First-principles data

Formula & Space group & Theory & Remark & Formation energy per atom [eV per atom] \\
\hline
ScHfIr$_{2}$ & I4/mmm & DFT (LDA) & doubtful: it includes the strain energy of another functional's geometry & -0.94 \\